DFT results

Sr₃WO₆ [P2₁/c], temperature: 300 by r2SCAN -> lattice thermal conductivity along the c axis at 300 K (BTE, r2SCAN) 1.92 W/mK
Tl₄Si₂Te₅Se [P2₁], temperature: 300 by r2SCAN+rVV10 -> lattice thermal conductivity along the c axis at 300 K (BTE, r2SCAN) 0.22 W/mK
ZnBe2Se3 [Cc], temperature: 300, grain: 20 by r2SCAN+rVV10 -> lattice thermal conductivity along the c axis at 300 K (BTE, r2SCAN) 20.95 W/mK
BeCl₂ [P-4m2], temperature: 300 by r2SCAN+rVV10 -> lattice thermal conductivity along the c axis at 300 K (BTE, r2SCAN) 1.34 W/mK